{"compound": "Zr5Ga3", "space_group": "P63/mcm", "method": "DFT-r2SCAN", "total magnetic moment per atom [μB per atom]": 0.15}
{"compound": "RuRh2Be", "space_group": "P4/mmm", "method": "DFT-r2SCAN", "calculated density [g cm⁻³]": 10.87, "ΔE vs. competing phases [meV atom⁻¹]": 39, "cohesion energy [eV/atom]": 5.52, "DOS(EF) [per eV per atom]": 0.48}
{"compound": "intermetallic TaTc", "space_group": "Pm-3m, no. 221", "method": "DFT-r2SCAN", "lowest principal value of ρe-ph at 300 K from the r2SCAN functional [μΩ·cm]": 3.76, "ratio of the largest to the smallest principal resistivity calculated with r2SCAN": 1, "resistivity due to phonon scattering at 77 K, calculated with Ziman's formula [μΩ·cm]": 0.46, "r2SCAN phonon-limited TCR at 300 K [% per K]": 0.38, "r2SCAN Drude scattering time τ at 300 K [fs]": 44.8, "intraband plasma energy at the r2SCAN level [eV]": 5.39}
{"compound": "LiCdSb", "space_group": "F-43m", "method": "DFT-HSE06", "ε(0)": 27.3}